Computed values

Q: What does DFT-PBE give for the ZnInAlS4(11-20) surface (R3m) (5.9 Å thin film) (remark: doubtful: the cells may differ in a second way, such as a distortion that only some of them made, so their differences needn't come from the stated change)?
A: The ionisation energy is 5.9 eV.